First-principles data

TiSi₃Ge₄ (Pm, No. 6) by PET-OMat-S (machine-learned potential) → frequency of the lowest Γ-point optical mode (negative values denote imaginary frequencies) 55.84 cm^-1
InRb₂CsBr₃Cl (Pm, No. 6), under biaxial strain of +1.6% in the (001) plane, other dimensions fixed by DFT (PBEsol) (remark: without LO-TO splitting) → maximum zone-center phonon frequency (no LO-TO splitting) 127 cm^-1
SrAg2GeS3Se (P1) by DFT (PBEsol) → volume per atom 22 Å³/atom
Al₂Cu₂SO₃ (Pm, No. 6) by DFT (PBEsol) → volume per atom 11 Å³/atom
ordered Mg₀.₈Zn₀.₂S (I4̄m2, No. 119) by SevenNet-0 (machine-learned potential) (remark: without LO-TO splitting) → maximum zone-center phonon frequency (no LO-TO splitting) 361 cm^-1
BiAsSe₃ (R3m, No. 160), at a pressure of 1 GPa by r²SCAN+rVV10 → theoretical E_g 0.5 eV
Al₄BNP₄ (R3m, No. 160) by DFT (r2SCAN) → hole effective mass (harmonic mean over directions) 0.423 mₑ
Nb₂Ta₃TiC₃ (P3m1, No. 156) by DFT (r2SCAN) → unit cell dimension a 3.106 Å, c 14.85 Å, calculated density 10.88 g/cm³, avg. NN distance r_NN 2.181 Å
RuCu2 (Immm) by hybrid DFT (HSE06) → theoretical E_g 0.0 eV
GaBiF₆ (R3̄, No. 148), -1% equibiaxial strain in (112̄0) by DFT (r2SCAN) (remark: without LO-TO splitting) → maximum zone-center phonon frequency (no LO-TO splitting) 583 cm^-1
Cu₂ScLuO₂Te₂ (P4mm, No. 99) by SevenNet-l3i5 (machine-learned potential) → frequency of the lowest Γ-point optical mode (negative values denote imaginary frequencies) 26.12 cm^-1
Mo₂YLaN₆ (Amm2, No. 38), -1.5% equibiaxial strain in (010) by DFT (PBEsol) (remark: without LO-TO splitting) → maximum zone-center phonon frequency (no LO-TO splitting) 931 cm^-1
Cs2SrMgI2Br4 (I4/mmm) by DFT (PBEsol) → hole effective mass (harmonic mean over directions) 1.096 mₑ
Zn₂CuMg (P6₃/mmc, No. 194) by hybrid DFT (HSE06) → theoretical E_g 0.0 eV
TaRhPtPd (I-4m2) by DFT (r2SCAN) → ρλ figure of merit for basal-plane transport 12.77 10⁻¹⁶ Ω m², ρ_0 × λ (∥ c) 10.54 10⁻¹⁶ Ω m²
ZrBaSb₂O₈ (P3̄m1, No. 164) by PBEsol+D3(BJ) → formation enthalpy -2.0 eV/atom
AgRu (P4/mmm, No. 123) by DFT (PBEsol) → average DOS within approximately ±0.2 eV of the Fermi level 1.366 states/eV per atom, average Fermi velocity 3.763 10⁵ m/s, modulus of rigidity (Hill average) 62.02 GPa, modulus of elasticity (Hill average) 169.1 GPa, elastic tensor component C11 318.4 GPa, elastic tensor component C12 197.7 GPa
Mg2HfO4 (C2/m) by mBJ → theoretical E_g 6.1 eV
SrAg2SiSSe3 (P1) by hybrid DFT (HSE06) → formation enthalpy -0.9 eV/atom
SrOCl (C2/m, No. 12) by MACE-MPA-0+D3(BJ) (machine-learned potential) → compression modulus 47 GPa
CoFeS₂ (P4̄m2, No. 115) by HISS → theoretical E_g 0.0 eV
Ni₅Co (Cmmm, No. 65) by HSEsol → average DOS within approximately ±0.2 eV of the Fermi level 0.367 states/eV per atom, DOS spin polarization near E_F -41.46 %, largest local spin magnetic moment μ_spin 2.165 Bohr magnetons
Ga₄Pt₃Ca (P4/mmm, No. 123), using the SrPt₃Ga₄ cell parameters by DFT (PBEsol) → bulk resistivity at room temperature 20 μΩ cm
Zn₃PbSe₄ (P4̄3m, No. 215) by HISS+SOC → CBM effective mass 0.26 mₑ